Computed values

Within r²SCAN, W (space group Pm-3n) (A15 structure, (001)[010] shear, all other stress components relaxed) is found to have an initial shear modulus of 108 GPa.

B1 N1 (space group P6_3mc) (wurtzite, (0001)[1-100] shear, all other stress components relaxed) was studied in r²SCAN, where its initial shear modulus equals 350 GPa.

Within r²SCAN, Ag (space group Fm-3m) ((001)[110] shear loading, all other σ_ij = 0) is found to have an initial shear modulus of 42 GPa.